Computed values

According to r²SCAN+rVV10, rhombohedral Fe3VZr2 (R-3m) (remark: doubtful) has a density of states within about 0.4 eV of the Fermi level of 0.776 states/eV per atom, a spin polarisation near the Fermi level of 19.83 % and a largest spin moment on one atom of 2.447 μB.
According to SCAN+rVV10, a neutral Sc interstitial (Sc_i) in tetragonal Ga9TiSc2 (P4/mmm) (24-atom cell) has a density of states within about 0.4 eV of the Fermi level of 0.390 states/eV per atom.
At the MS-PBEl level, orthorhombic AuCaSr2 (Pnma) shows a density of states within about 0.4 eV of the Fermi level of 0.890 states/eV per atom.
According to HSE06 hybrid DFT, the neutral Ti vacancy (V_Ti) in triclinic Mo8Ti2Ge3Si3 (P1) (32-atom cell) has a density of states within about 0.4 eV of the Fermi level of 0.420 states/eV per atom.
At the r²SCAN+SOC level, the neutral Si vacancy (V_Si) (site 2 of 2) in orthorhombic MoSi3C4 (Pmm2) (32-atom cell) shows a density of states within about 0.4 eV of the Fermi level of 0.358 states/eV per atom.
At the MS-B86bl level, substitutional Ag on the Mo site (Ag_Mo) in WC-type molybdenum monocarbide (1 in 18) shows a density of states within about 0.4 eV of the Fermi level of 0.288 states/eV per atom.
At the GGA-PBEsol level, neutral O at an interstitial site (O_i) in orthorhombic Ga2Pd8Ge (Immm) (33-atom cell) shows a density of states within about 0.4 eV of the Fermi level of 0.415 states/eV per atom.
At the GGA-PBEsol level, YbNi2AsP (Fmm2) (remark: doubtful: it relaxed to a cell whose proportions differ from the given one's by over 8%) shows a density of states within about 0.4 eV of the Fermi level of 1.985 states/eV per atom, a shear modulus (Hill average) of 64.64 GPa, a Young's modulus (Hill average) of 166.3 GPa, an energy of mixing from YbNi2P2 and YbNi2As2 in the I4/mmm structure of 8.312 meV/atom, a Poisson's ratio (Hill average) of 0.286 and a longitudinal speed of sound in a polycrystal of 4.865 km/s.